## 4H-SiC (space group P63mc), Au on Si's site, 4H polytype, hexagonal (h) Si site, charge -1, 2 unpaired electrons, no free-carrier scattering, 1e20 defects/cm³, averaged over directions
PBEsol (partly with r2SCAN force constants) + T-matrix and Boltzmann transport results
remark: the same calculation in r2SCAN missed its lab check on dopants that give free carriers; the defect's scattering is probably a little low; leaves out scattering by the defect's spin or reorientation; from a small supercell, whose images affect the defect strongly; rough, as its distortion may be an artifact of one k-point; the force constants are rough; sensitive to a small gap between the defect's levels
lattice thermal conductivity at 300 K with defect scattering from force-constant changes only: 148 W/(m K)